{"formula": "Cu5In", "sg": "P-62m", "xc": "hybrid DFT (HSE06)", "calculated band-gap energy [eV]": 0.00}
{"formula": "Ca2GaSi3", "sg": "Pmm2", "xc": "hybrid DFT (HSE06)", "calculated band-gap energy [eV]": 0.00}
{"formula": "B2NP", "sg": "P-4m2", "case": "+2% uniaxial strain along [001], other dimensions held", "xc": "TASK", "calculated band-gap energy [eV]": 0.84}
{"formula": "AsB6N2P2Sb", "sg": "P1", "xc": "r²SCAN-L", "calculated band-gap energy [eV]": 0.91}
{"formula": "Hf3Si5", "sg": "P-62m", "xc": "DFT-PBEsol", "calculated band-gap energy [eV]": 0.00}
{"formula": "CaCuGeH", "sg": "P4/nmm", "xc": "rev-vdW-DF2", "calculated band-gap energy [eV]": 0.00}
{"formula": "CdO8Zn7", "sg": "P3m1", "xc": "r²SCAN0", "calculated band-gap energy [eV]": 2.61}
{"formula": "B2V", "sg": "R-3m", "case": "fixed WB2 cell", "xc": "r²SCAN+rVV10", "calculated band-gap energy [eV]": 0.00, "measured": "unstrained B2V (P6/mmm): band gap 0 eV (a metal, no gap)"}
{"formula": "GeSi2", "sg": "I41/amd", "case": "biaxially strained by +0.8% in the (001) plane", "xc": "hybrid DFT (HSE06)", "calculated band-gap energy [eV]": 0.94}
{"formula": "Nb3Pd2", "sg": "I4/mmm", "case": "biaxially strained by +3% in the (001) plane, cell otherwise fixed", "xc": "hybrid DFT (HSE06)", "calculated band-gap energy [eV]": 0.00}
{"formula": "As2Rh2Sr", "sg": "I4/mmm", "case": "[001] axis strained uniaxially by +1.2%", "xc": "PBEsol+DMFT", "calculated band-gap energy [eV]": 0.00}
{"formula": "O2RbSc", "sg": "P4/nmm", "xc": "B1WC", "calculated band-gap energy [eV]": 5.09}
{"formula": "CoAs2", "sg": "P21/c", "xc": "hybrid DFT (HSE06)", "calculated band-gap energy [eV]": 0.27, "measured": "band gap 0.35 eV (thermal gap, approximate)"}
{"formula": "CsYSe2", "sg": "P-3m1", "xc": "M06", "calculated band-gap energy [eV]": 3.47}
{"formula": "Si3Sn", "sg": "R3m", "xc": "GW (G₀W₀@HSE06)", "calculated band-gap energy [eV]": 0.79}
{"formula": "AlAuSSe", "sg": "Pma2", "xc": "DFT (LDA)", "calculated band-gap energy [eV]": 1.09}
{"formula": "GaIn3Se2Y4", "sg": "Pm", "case": "+2.4% strain along [010], no Poisson relaxation", "xc": "DFT (LDA)", "calculated band-gap energy [eV]": 0.00}
{"formula": "SSe2TeTi2", "sg": "P3m1", "xc": "r²SCAN+rVV10+SOC", "calculated band-gap energy [eV]": 0.00}
{"formula": "SnGe2", "sg": "P-3m1", "case": "-1% biaxial strain in the (0001) plane", "xc": "r²SCAN+SOC", "calculated band-gap energy [eV]": 0.00}
{"formula": "As2MgO6", "sg": "P-31m", "xc": "r²SCAN-L", "calculated band-gap energy [eV]": 3.28}
{"formula": "PScTi", "sg": "P4/nmm", "xc": "GAM", "calculated band-gap energy [eV]": 0.00}
{"formula": "Mg2O3Zn", "sg": "I4/mmm", "xc": "HSE03", "calculated band-gap energy [eV]": 4.01}
{"formula": "Mg3ZnO4", "sg": "Pm-3m", "case": "at 10 GPa", "xc": "hybrid DFT (HSE06)", "calculated band-gap energy [eV]": 4.50}
{"formula": "AsFrNa2Se4", "sg": "I-42m", "xc": "hybrid DFT (HSE06)", "calculated band-gap energy [eV]": 2.37}